Simulation summary

According to GW (G0W0@HSE06), ordered InP0.875Sb0.125 (P-4m2, tetragonal) (in the In8As7Sb lattice) has a calculated lowest direct band-gap energy E_dir of 0.527 eV. At the r2SCAN+rVV10 level, Al2BiLaO6 (P4/mmm, tetragonal) shows a calculated lowest direct band-gap energy E_dir of 3.700 eV. At the r2SCAN meta-GGA level, Nb9AsO25 (P4/n, tetragonal) shows a calculated lowest direct band-gap energy E_dir of 2.824 eV. According to r2SCAN+D3(BJ), Nb13LiO33 (C2/m, monoclinic) has a calculated lowest direct band-gap energy E_dir of 2.686 eV. According to HSE06+D3(BJ), C6H18B3Cl6N3Si3 (R3c, rhombohedral) has a calculated lowest direct band-gap energy E_dir of 6.765 eV. According to DFT-LDA, C18H12IN3O3 (P-1, triclinic) has a calculated lowest direct band-gap energy E_dir of 2.070 eV. According to GLLB-SC, wurtzite-derived Mg2PN3 has a calculated lowest direct band-gap energy E_dir of 6.925 eV. At the vdW-DF2 level, ordered Si0.375Ge0.625O2 (P1, triclinic) (at p = 3 GPa) shows a calculated lowest direct band-gap energy E_dir of 4.118 eV.